Computed values

HoV6Sn6(0001) surface (P6/mmm) (half a layer of Sn termination above Sn) was studied in r2SCAN, where its workfunction equals 4.97 eV.
Within r2SCAN+rVV10, the (010) surface of Ag2HgSnTe2Se2 (Fmm2) (ending in Ag2Te2 over HgSnSe2) is found to have a workfunction of 5.34 eV.
Within r2SCAN, Ba2MgIn7(100) surface (P-4m2) (BaMgIn3 termination above BaIn4) is found to have a workfunction of 3.61 eV.
Within r2SCAN, Y6In2O(100) surface (Fm-3m) (Y2In2 termination above Y4O) is found to have a workfunction of 2.96 eV.
Within r2SCAN, Li2AuGe(100) surface (F-43m) (half a layer of LiAu termination above LiGe) is found to have a workfunction of 3.45 eV.
BiSn3Se6(100) surface (P2_1/m) (Sn termination above Se, Se, Sn (out of SnSe), Se and Sn) was studied in r2SCAN+rVV10, where its workfunction equals 4.54 eV.
Within r2SCAN, Fe3Co2Al3(11-20) surface (R3m) (Fe3Co2Al3 termination above Fe3Co2Al3) is found to have a workfunction of 4.73 eV.
Within r2SCAN, NdMgGa(10-10) surface (P-62m) (NdMgGa termination above Mg) is found to have a workfunction of 3.21 eV.
The (111) surface of Ru2NbAl (Fm-3m) (ending in half a plane of Ru over Al) was studied in r2SCAN, where its workfunction equals 4.58 eV.
Within r2SCAN+rVV10, InIrSe3(0001) surface (R-3) (3 Se termination above Ir) is found to have a workfunction of 5.92 eV.
Within r2SCAN, the (10-1) surface of Nb2S3 (P21/m) (ending in S over S and S) is found to have a workfunction of 4.84 eV.
ordered Hf0.5Ti0.5As(0001) surface (P6_3mc) (half a layer of Ti termination above As) was studied in r2SCAN, where its workfunction equals 2.74 eV.
Within r2SCAN, the (100) facet of iron ditelluride (FeTe2) (Pa-3) (Te termination above Fe) is found to have a workfunction of 4.58 eV.
The (101) surface of Ca2Rh4ZnGa3 (P-4m2) (ending in 1.5 Ca (out of 2 Ca) over RhGa) was studied in r2SCAN, where its workfunction equals 2.96 eV.
Zr3Cu4Si4(001) surface (Immm) (half a layer of Zr termination above 2 Cu) was studied in r2SCAN, where its workfunction equals 4.02 eV.
Within r2SCAN, NdRh3Si2(110) surface (Imma) (Rh termination above Nd) is found to have a workfunction of 3.34 eV.
Within r2SCAN, ScPd5S(101) surface (P4/mmm) (half a layer of Pd termination above Pd and Pd) is found to have a workfunction of 4.31 eV.
Within r2SCAN, Ca3Au2Ga4(100) surface (C2/m) (Au termination above Ga) is found to have a workfunction of 3.96 eV.
YbZnIn(11-24) surface (P6_3/mmc) (YbZnIn termination above YbZnIn) was studied in r2SCAN, where its workfunction equals 3.49 eV.
Within r2SCAN, Sr2Zn4AlSi3(001) surface (P-4m2) (Zn termination above AlSi) is found to have a workfunction of 3.69 eV.
Fe5Ga2B2(100) surface (Cmce) (Ga termination above 2 Fe) was studied in r2SCAN, where its workfunction equals 4.34 eV.
Fe14GaGe(111) surface (Cmmm) (Fe7Ga termination above Fe7Ge) was studied in r2SCAN, where its workfunction equals 4.77 eV.
Within r2SCAN, Cu3Au-type Pt3Zn(100) surface (PtZn termination above 2 Pt) is found to have a workfunction of 5.13 eV.
FeMoN2(10-10) surface (P6_3/mmc) (N termination above FeMo) was studied in r2SCAN, where its workfunction equals 4.87 eV.
ErFe2Si2(001) surface (I4/mmm) (Er termination above Si) was studied in r2SCAN, where its workfunction equals 2.65 eV.
Within r2SCAN, tetragonal TaRu(100) surface (Ru termination above Ta) is found to have a workfunction of 3.95 eV.
The (0001) surface of ZrTaC2 (R-3m) (ending in half a plane of Zr over C) was studied in r2SCAN, where its workfunction equals 3.23 eV.
Hf3InB(100) surface (Pm-3m) (Hf2B termination above HfIn) was studied in r2SCAN, where its workfunction equals 4.39 eV.
Within r2SCAN+rVV10, the (100) surface of La6Ir2Te3Se (C2/m) (ending in Te over LaIr) is found to have a workfunction of 3.30 eV.
The (110) surface of YZrSb (I4/mmm) (ending in half a plane of Zr over YSb) was studied in r2SCAN+rVV10, where its workfunction equals 3.49 eV.
Within r2SCAN, Y2AlGe3(100) surface (Pnma) (half a layer of Y termination above half a layer of Ge, half a layer of Y and Ge) is found to have a workfunction of 3.03 eV.
The (0001) surface of Ti4AlC3 (P63/mmc) (ending in Al over Ti) was studied in r2SCAN, where its workfunction equals 4.30 eV.